| Crystal | Symmetry | Theory | Magnetic moment [μB/atom] |
|---|---|---|---|
| NaAuO2 | Cmcm | r2SCAN | 0.00 |